adsorbed MoOCl4 on clean TiN(100), molecularly adsorbed at 0.86 per nm²; vdW-DF2 (remark: partly dissociated, with a bond stretched by over 18%); shortest bond from adsorbate O to surface Ti 1.78 Å